Simulation summary

Within PBEsol ΔSCF on r2SCAN+rVV10 geometries, a Sb atom (in C10H28GeO2SbSi2; bonded to 2 Si and Ge) of the adsorbed product of the step O-Ge(OEt)3* + Sb(SiMe3)3 → O-Ge(OEt)2(Sb(SiMe3)2)* + SiMe3(OEt) (earlier: Ge(OEt)4 binds at O-H and loses OEt as EtOH) on OH-terminated α-cristobalite SiO2(101) bearing 4.9 single Si–OH groups per square nanometer (coverage 0.61 per nm²) (remark: not checked against measurements; the product may have lower forms; less sure, as electrons probably drifted into a level that the hole pulls down) is found to have a core-level Sb 3d5/2 binding-energy shift (relative to Sb bonded to 3 Si in gaseous Sb(SiMe3)3) of 1.01 eV.
Within PBEsol ΔSCF on r2SCAN+rVV10 geometries, a Sb atom (bonded to 3 Cu of the surface) of reacted SbBr3 (split into Sb (on Cu) and 3 × Br (on Cu)) on clean (111) surface of copper (coverage 1.14 per nm²) (remark: not checked against measurements; other products may be lower) is found to have a Sb 3d5/2 BE shift from Sb with 3 bonded Br neighbors in SbBr3 vapor (WF of the adsorbate-free surface added) of -5.06 eV.